Simulation summary

- tetragonal Bi<sub>2</sub>O<sub>2</sub>Se (bismuth oxyselenide) in I4/mmm: HSE06 hybrid DFT calculated smallest valence-to-conduction band separation at the same k-point 2.19 eV, calculated band gap with SOC 0.87 eV, calculated density 9.55 g/cc, energy relative to competing phases -29 meV atom⁻¹
- rhombohedral Pb<sub>7</sub>TeBr<sub>12</sub> in R-3: HSE06 hybrid DFT calculated smallest valence-to-conduction band separation at the same k-point 2.99 eV, calculated band gap with SOC 2.15 eV